Simulation summary

KMgBi in #129 by r²SCAN -> magnetization M 0.00 Bohr magnetons per atom
La4GeP2 in #122 by r²SCAN -> average interband ε2 from 800 to 2500 nm 16.4, mean absorption cross section per unit volume of a small sphere in water at wavelengths from 700 to 1350 nm 6.6 μm² per μm³, mean absorption cross section per unit volume of a small sphere in water at wavelengths from 400 to 700 nm 14.2 μm² per μm³
Ag4Mn3O8 in #155 by HSE06 -> calculated smallest valence-to-conduction band separation at the same k-point 2.08 eV, calculated band gap including spin-orbit coupling 2.06 eV
MgNiAl3 in #11 by r²SCAN, from the Fermi surface -> average unscreened plasma frequency 5.81 eV
cadmium germanium phosphide chalcopyrite by r²SCAN -> calculated band gap 1.23 eV; vs measured: band gap = 1.8 eV (0 K)
Pb5TeO8 in #14 by HSE06 -> calculated band gap 3.24 eV
LuCuO2 in R-3m, element: Cu by harmonic phonons in HSE06 (as a correction to r²SCAN's) -> per-axis RMS thermal displacement of Cu atoms at 0 K from HSE06 0.0482 Å, per-axis RMS thermal displacement of Cu atoms at 298 K from HSE06 0.104 Å
Ta2V2CN in #8 by r²SCAN -> E_form -0.76 eV per atom
HfAs in #63 by rev-vdW-DF2 -> volume per atom 19.2 A^3/atom
Ga2GeS in #122, temperature: 300, mass of: S, mass: 79.0 by Boltzmann equation in r²SCAN, with S's mass set to 79 -> relative coherence contribution to the lattice thermal conductivity at 300 K (BTE, r2SCAN, one element's mass changed) 2.00 %, four-phonon contribution to the total scattering rate of heat-carrying phonons at 300 K with one element's mass modified (BTE, r2SCAN) 8.3 %, mean free path above which phonons carry half of the heat at 300 K (Boltzmann transport equation, r²SCAN, altered mass for one element) 80.0 nm, κL along a at 300 K (BTE, r2SCAN, one element's mass modified) 9.32 W/m-K, b-axis lattice thermal conductivity at 300 K (BTE, r2SCAN) with the atomic mass of one element changed 9.32 W/m-K, r²SCAN Boltzmann transport lattice thermal conductivity κ_lat along c at 300 K with an artificial mass for one element 8.95 W/m-K
zinc-blende BeS in F-43m, temperature: 300 by Boltzmann equation in the hybrid HSE06 -> mean phonon thermal conductivity at 300 K from Boltzmann transport with the HSE06 hybrid functional 168.79 W/m-K, lowest principal lattice thermal conductivity (LTC) at 300 K from an HSE06 phonon BTE calculation 168.79 W/m-K, lattice thermal conductivity anisotropy ratio κ_max/κ_min at 300 K (BTE, HSE06) 1.00, phonon ⟨Γ/ω⟩ at 300 K (HSE06, BTE) 0.30 %, κC/(κP + κC) at 300 K (phonon BTE, HSE06) 0.47 %
MgAlCrO4 in Imma by HSE06 -> thermal-conductivity-weighted median phonon mean free path at 300 K from HSE06 BTE calculations 131.0 nm, Γ_4ph/Γ_total of heat-carrying modes (300 K, BTE, HSE06) 2.1 %
Y2FeCrO6 in #14 by Meep, on r²SCAN+U with the gap of HSE06 -> wire-grid polarizer extinction ratio at 248 nm 9.1 dB, wire-grid transmittance T at λ = 248 nm 72 %
Zr5Sn3N(11-22) surface in #193 by r²SCAN -> γ_surf 1.47 J m-2
CsSbAsS4 in #2 by HSE06 -> calculated band gap 2.41 eV
CaPtF6 in R-3, element: F, hole: whole by r²SCAN, with a whole hole -> F K-edge energy at the first inflection point (full core hole) 684.2 eV, photon energy of the first F K-edge NEXAFS peak (FCH) 684.6 eV, cross-section σ at the first fluorine K-edge NEXAFS peak with a full 1s hole 0.663 Mb, photon energy of the most intense F 1s NEXAFS resonance with a full core hole 684.6 eV
Ni2HfSb in #194 by r²SCAN -> E_form -0.54 eV per atom
Sc5WRu6 in #65 by r²SCAN -> shear elastic modulus 85 GPa, Young's modulus 220 GPa
CuAlP2Se6 in #146 by vdW-DF-cx -> E_form -0.28 eV per atom
layered lithium niobite by r²SCANh -> electronic contribution to the dielectric constant 8.08, min. optical phonon freq. (Γ point) 72 1/cm, highest Γ-point phonon frequency including LO–TO splitting 748 1/cm
Ti3In2 in #83 by r²SCAN -> magnetization M 0.00 Bohr magnetons per atom
Tb2Mo2C3 in #12 by r²SCAN -> shear elastic modulus 105 GPa, Young's modulus 259 GPa
pyrochlore Y2Pt2O7 by HSE06 -> magnetization M 0.00 Bohr magnetons per atom
G-phase Zr6Co16Ge7 by Meep, on r²SCAN -> wire-grid polarizer extinction ratio at 193 nm 21.9 dB, wire-grid transmittance T at λ = 193 nm 28 %